Relaxed structures from a DFT study of C on Al's site next to Y on Al's site in Al2O3 (R-3c)

They can include metastable forms and reference structures, such as a clean host or a free molecule. Learned potentials proposed many of the starting structures, and made any amorphous part.

A periodic cell (Al74CO114Y, charge -1), relaxed in r2SCAN:
190
Lattice="4.7594 10.9914 -4.332 7.1392 -9.6175 -4.332 -11.8986 -1.3739 -4.332" pbc="T T T"
O -0.731 -1.484 -11.919
O 1.638 0.103 -11.926
O -0.956 1.377 -11.877
Al 0.002 -0.001 -11.074
Al 2.38 1.371 -10.674
Al -0.01 -2.75 -10.583
Al -2.384 1.37 -10.575
O 3.077 -2.863 -9.754
O 0.717 -1.267 -9.755
O 5.507 -1.26 -9.758
O 3.303 -0.013 -9.796
O 0.73 1.266 -9.765
O 5.513 1.254 -9.789
O -1.657 2.861 -9.761
O 3.103 2.864 -9.779
O -3.838 4.104 -9.751
O -1.655 5.386 -9.754
O -1.645 -5.343 -9.703
O -3.845 -4.109 -9.719
O 0.912 -4.124 -9.74
O -1.656 -2.848 -9.738
O -4.022 -1.283 -9.738
O -1.465 -0.007 -9.744
O -4.033 1.251 -9.739
O 0.922 4.137 -9.749
Al -4.763 -5.497 -8.896
Al 0.013 -5.487 -8.877
Al -2.38 -1.369 -8.897
Al 2.375 -1.354 -8.926
Al 7.144 -1.378 -8.901
Al -4.774 2.736 -8.903
Al 4.741 2.71 -8.95
Al 0.011 2.754 -8.932
Al -2.376 6.853 -8.891
Al 4.763 -0.028 -8.453
Al -4.758 -8.255 -8.355
Al -2.381 -4.108 -8.405
Al 2.379 -4.115 -8.421
Al -4.792 -0.017 -8.424
Al 0.006 0.009 -8.432
Al 9.518 -0.007 -8.422
Al -2.4 4.112 -8.44
Al 2.391 4.111 -8.426
Al -4.747 8.237 -8.369
O 3.846 -1.432 -7.656
O 4.072 1.451 -7.7
O -0.909 -9.625 -7.595
O -3.111 -8.34 -7.577
O -5.492 -6.752 -7.57
O -3.303 -5.488 -7.574
O 1.465 -5.481 -7.563
O -5.489 -4.225 -7.574
O -0.732 -4.215 -7.559
O 4.027 -4.246 -7.572
O -3.114 -2.627 -7.569
O 1.632 -2.647 -7.576
O 6.406 -2.636 -7.568
O -0.926 -1.362 -7.574
O 8.6 -1.382 -7.58
O -5.747 -1.344 -7.559
O -3.129 -0.118 -7.578
O 1.643 -0.129 -7.617
O 6.42 -0.129 -7.586
O -5.519 1.471 -7.574
O -0.771 1.491 -7.629
O 8.791 1.472 -7.576
O -3.324 2.737 -7.588
O 6.264 2.724 -7.597
O 1.468 2.774 -7.57
O -5.487 4.009 -7.579
O -0.763 4.014 -7.631
O 4.059 4.025 -7.611
O 8.774 4.009 -7.577
O -7.878 5.615 -7.571
O -3.115 5.593 -7.582
O 1.657 5.601 -7.552
O -5.686 6.864 -7.571
O -0.917 6.868 -7.584
O -3.093 8.1 -7.551
O -0.71 -6.727 -7.541
O -8.002 2.789 -7.462
Al -2.374 9.623 -6.754
Al -7.14 -6.873 -6.743
Al -2.381 -6.87 -6.737
Al 2.382 -6.871 -6.74
Al -4.763 -2.737 -6.741
Al -0.012 -2.734 -6.729
Al 4.754 -2.746 -6.744
Al 9.501 -2.747 -6.726
Al 7.165 1.334 -6.734
Al -7.126 1.419 -6.654
Al -2.404 1.364 -6.748
Al -4.763 5.49 -6.735
Al -0.045 5.496 -6.75
Al 4.765 5.52 -6.747
Al 2.425 1.282 -6.633
Al 4.881 2.708 -6.354
Al 2.395 -9.624 -6.262
Al 4.741 -5.485 -6.253
Al 2.371 -1.431 -6.292
Al -0.077 2.729 -6.336
Al 2.385 6.89 -6.257
Al 7.152 6.855 -6.252
Al -4.759 -5.486 -6.248
Al 0.003 -5.485 -6.234
Al -7.112 -1.411 -6.224
Al -2.371 -1.355 -6.244
Al 7.12 -1.382 -6.24
Al -9.5 2.809 -6.177
Al -4.753 2.753 -6.249
Al -2.406 6.885 -6.241
O 3.13 -0.052 -5.552
O 3.396 2.365 -5.588
O 0.886 1.467 -5.508
O 0.447 4.257 -5.466
O 3.113 -8.137 -5.419
O 0.927 -6.877 -5.413
O 5.633 -6.848 -5.392
O -1.65 -5.595 -5.405
O 3.099 -5.611 -5.412
O 7.861 -5.625 -5.386
O -8.779 -4.06 -5.401
O -4.013 -4.009 -5.405
O 0.732 -3.989 -5.406
O 5.495 -4.014 -5.412
O -6.192 -2.772 -5.407
O 3.305 -2.786 -5.43
O -1.453 -2.721 -5.404
O -4.03 -1.48 -5.419
O 5.475 -1.489 -5.407
O 0.741 -1.445 -5.386
O -6.422 0.112 -5.409
O -1.63 0.128 -5.413
O 5.718 1.331 -5.412
O -3.85 1.359 -5.421
O -1.703 2.633 -5.439
O -6.359 2.652 -5.364
O -4.037 4.236 -5.412
O 5.496 4.229 -5.425
O -1.532 5.547 -5.388
O 3.392 5.613 -5.446
O 0.736 6.75 -5.398
O 5.531 6.779 -5.405
O 3.122 8.377 -5.423
O 0.926 9.609 -5.418
O -8.68 -1.639 -5.303
O -8.537 1.514 -5.298
Al -9.512 -0.022 -4.836
Y 2.358 3.814 -4.746
Al 4.746 -8.238 -4.555
Al -2.358 -4.115 -4.566
Al 2.382 -4.12 -4.57
Al -4.767 -0.001 -4.574
Al 4.614 0.024 -4.629
Al 0.108 0.141 -4.609
Al -2.388 4.122 -4.579
Al 4.771 8.243 -4.571
Al 2.376 -6.87 -4.099
Al -4.748 -2.755 -4.092
Al 0.018 -2.697 -4.09
Al 4.761 -2.735 -4.1
Al -2.371 1.369 -4.105
Al -0.03 5.503 -4.072
Al 4.76 5.508 -4.082
Al -7.146 1.387 -4.031
O 1.656 -5.375 -3.253
O -0.905 -4.085 -3.27
O 3.842 -4.122 -3.252
O -5.477 -1.27 -3.267
O -3.289 -0.004 -3.254
O -3.112 2.851 -3.254
O -3.096 -2.848 -3.247
O 1.667 -2.832 -3.246
O 4.026 -1.258 -3.242
O -0.66 -1.209 -3.224
O -5.477 1.259 -3.244
O -0.716 1.273 -3.244
O -0.918 4.098 -3.232
O 1.609 0.17 -3.107
O 3.793 1.294 -3.102
O 1.581 5.361 -3.141
O 1.713 2.563 -3.004
C 2.371 1.332 -2.578
Al -2.362 -1.363 -2.41
Al 2.426 -1.413 -2.344
Al -0.066 2.724 -2.31
Al -0.037 -0.011 -1.878
O 0.939 -1.37 -1.076
O -1.678 -0.108 -1.074
O 0.56 1.459 -0.963
